Computed values

orthorhombic PtIrNi2Al4 [Pmm2]
functional: DFT (r2SCAN)
ΔEf: -0.83 eV/atom

rhombohedral Hf3Al2B4 [R32], uniaxial strain ∥ [1-100]: -1.6%
functional: DFT (r2SCAN)
avg. transverse strain εT: 0.447 %

Sn3GeS2Se6 [P3m1], +0.8% biaxial strain in the (0001) plane
functional: TM
theoretical VBM–CBM gap: 0.25 eV

trigonal ZrSn2O6 [P-31m]
functional: DFT (LDA)
remark: doubtful
directionally averaged hole effective mass (harmonic mean): 1.264 mₑ

Au2ZnGeSe4 [I-4]
functional: MS0
V/N: 24.2 Å³ per atom

cubic MgCd3Se4 [P-43m]
functional: PET-MAD-S 1.6 (machine-learned potential)
V/N: 28.1 Å³ per atom

Co9CuPd2 [Immm]
functional: hybrid DFT (HSE06)
remark: doubtful: the cell isn't fully relaxed
ΔEf: -0.15 eV/atom

monoclinic TiNbSe4 [P2/m], +1% (001) biaxial strain
functional: vdW-DF3-opt2
N(E) within ~0.2 eV of EF: 0.522 states/eV per atom
strain energy per atom: 1.935 meV per atom
mean in-plane stress σ∥ (positive = tensile): 1.435 GPa